DFT results

Compound; Symmetry; Case; Functional; Remark; Result
cubic Sc2O3; Ia-3; interstitial K, in the lowest form on its migration path; r2SCAN; "a rival form or path lies close; not checked against measurements"; "relaxation volume (charge +1, Fermi level at the valence band top) 16.4 Å³; relaxation volume (charge +1, Fermi level at the conduction band bottom) 17.8 Å³"
amorphous form of Ga₂O₃; -; Ga atom (bonded to 4 O at 1.83 to 1.91 Å) (the lower in coupling of 2 such), defect-free, quenched sample 5; HSE06 on r2SCAN geometries; "such values missed their lab check; a learned potential made the glass"; quadrupole coupling C_Q of ⁷¹Ga -29.1 MHz
diffusion of the pair of substitutional Cl and a vacancy on Al sites along the coincidence interface of Al3Sc(111) with O-terminated α-quartz SiO2(0001); -; matched at 3:4 surface cells, rotated by 30°, SiO2 strained by 1.7% and 1.7%; r2SCAN; "this method missed its lab check; an idealized interface; a lower structure may exist"; "migration barrier (along [10-1]) 2.83 eV; migration barrier (along [-12-1]) 2.83 eV; migration barrier in the easiest direction minus the bulk's 1.24 eV; migration barrier in the easiest direction minus the bulk's, plus the segregation energy -3.49 eV"
orthorhombic iridium monosilicide; Pnma; sulfur trapped by the silicon vacancy, S next to 6 Ir and 2 Si, including the vacancy's formation, S taken from H2S with release of H2, removed Si referred to the pure element; r2SCAN; not checked against measurements; "solution energy (without zero-point energy) 2.09 eV; solution energy (with zero-point energy) 2.01 eV"
hydroxylated monoclinic HfO2(001), with 7.6 bridging OH per nm²; -; "band of the bend of OH bonded to two Hf (mixed with the antisymmetric Hf-O stretch of O bonded to three Hf; the 4th highest in wavenumber of 4 such; one mode per cell) at the reacting site before the step O-H* + (O)2HfCl2* → (O)3HfCl* + HCl (earlier: HfCl4 binds at O-H and loses Cl as HCl, then the grafted group loses Cl as HCl to another O-H; one surface proton had also moved), 1.1 nm² cell"; PBEsol; "such values missed their lab check in r2SCAN+rVV10; less sure, as it couples to atoms that were held"; harmonic wavenumber 724 cm-1
amorphous InGaZnO4 with 6.9 OH per nm²; -; "N atom (in C8H23N2Si; bonded to H, 2 C and Si; donating an H bond to O) of reacted SiH2(NEt2)2 (turned into C8H23N2Si (with H from the slab, on Ga and O)), coverage 0.43 per nm²"; r2SCAN ΔSCF on r2SCAN+rVV10 geometries; "its lab check passed, but had no case like this; one small patch, and a learned potential made the glass; the surface is metastable, as it has a lower form; other products may be lower"; core-level N 1s binding energy (from the vacuum level of the adsorbate-free surface, calibrated to one measured line) 404.39 eV
cubic titanium carbide; Fm-3m; beryllium impurity atoms dissolved, rich limits set by the pure elements or spontaneous vacancies, ignoring other compounds; optB86b-vdW on r2SCAN geometries; "the same calculation in r2SCAN missed its lab check; this route is in doubt"; "equilibrium activation energy of diffusion by Ti vacancies, from its most stable site (Ti-rich) 10.71 eV; equilibrium activation energy of diffusion by Ti vacancies, from its most stable site (C-rich) 8.59 eV"
zircon (ZrSiO₄); -; (La_Zr + La_Zr) complex, charge +2, spin 2, about C2 symmetry, nucleus: La with 8 O at 2.30 to 2.73 Å, part of the defect, 4.85 Å from the atom with the most spin, mean of 2 alike; HSE06; "the defect's images may have set the spin's place; the isotropic part lacks core polarization"; "principal ¹³⁹La hyperfine value (smallest in size) -2.05 MHz; principal ¹³⁹La hyperfine value (middle in size) 4.73 MHz; principal ¹³⁹La hyperfine value (largest in size) 6.97 MHz"
hexagonal AlCTi₂; P6₃/mmc; Clᵢ center, most stable site, Cl next to 2 Ti and 3 Al, Cl taken from HCl with release of H2; r2SCAN+rVV10 on rescaled r2SCAN geometries; not checked against measurements; "solution energy (without zero-point energy) 1.50 eV; solution energy (with zero-point energy from r2SCAN) 1.51 eV"
amorphous SiO₂ with 4.1 OH/nm²; -; "band of the Si-O stretch of OH bonded to Si (mixed with the bend of OH bonded to Si; motion of the slab's own bonds; the higher in wavenumber of 2 such; one mode per cell) at the reacting site before the step O-H* + SiMe3(NEt2) → O-SiMe2(NEt2)* + CH4, 1.5 nm² cell"; PBEsol; "such values missed their lab check in r2SCAN+rVV10; one small patch, and a learned potential made the glass"; harmonic wavenumber 1057 cm-1
the reaction Si3H8* → SiH3SiH2* + SiH3* on Co/Si-terminated CoSi(100) precovered with 0.6 iPr-dad per nm²; -; 1.56 nm² cell, iPr-dad: 1,4-diisopropyl-1,4-diazabutadiene; rev-vdW-DF2; "not checked against measurements; an adsorbate has partly split; an adsorbed state may be short-lived; it may split as it lands"; reaction energy (each species adsorbed separately) -0.65 eV
Ru₄₈Mo₁₂N₄₀ with an amorphous structure; -; melt-quenched; LDA on PBEsol geometries; "some light atoms bonded to each other; not fully relaxed; a learned potential made the glass"; density of states at the Fermi level 0.62 states/(eV atom)
the reactant complex of the gas-phase ligand exchange Co(acac)2 + BCl3 → Co(acac)Cl + BCl2OC(CH3)(CHC(CH3)(O)); -; "quartet; acac: acetylacetonate"; PW6B95-D3(BJ)//ωB97X-D3(BJ); not checked against measurements; enthalpy at 298 K relative to the separated reactants -25.3 kJ/mol
wurtzite-phase Ga₀.₆₇Sc₀.₃₃N(0001) layer between two tantalum (110) contacts held at the same potential; -; 8 cation planes thick, ordered alloy with zigzag chains of the rarer cation, bcc Ta strained to fit the film, single domain, planes counted from the interface that the polarization points away from; r2SCAN+rVV10; "not checked against measurements; the electrode is strained by up to 6.4%; an interface reacted"; "out-of-plane polar cation-anion offset in cation plane 7 0.61 Å; out-of-plane polar cation-anion offset in cation plane 8 -0.79 Å"
alpha-quartz germanium dioxide; -; Cd_Ge center, in the growth that favours it most, with chemical potentials relative to the elements of -1.98 eV for Cd and -3.08 eV for Ge; r2SCAN with HSE06 band edges; "not converged with the cell's size; not checked against measurements"; "formation energy with Fermi level at valence band top (charge +3) 0.32 eV; formation energy with Fermi level at valence band top (charge +2) 1.52 eV; formation energy with Fermi level at valence band top (charge +1) 3.52 eV; formation energy with Fermi level at valence band top (charge 0) 5.38 eV; formation energy with Fermi level at valence band top (charge -2) 11.03 eV"
monoclinic ZrO2; P21/c; Mo on Zr's site, charge -1, spin 3/2, about C1 symmetry, nucleus: Zr with 7 O at 2.06 to 2.27 Å, 3.18 Å from the atom with the most spin; r2SCAN on HSE06 geometries; "hardly checked against measurements for such a metal; the isotropic part lacks core polarization; in a test radical the isotropic part was over 25% off the all-electron value"; axial ⁹¹Zr hyperfine coupling b (A∥ = a + 2b) -0.23 MHz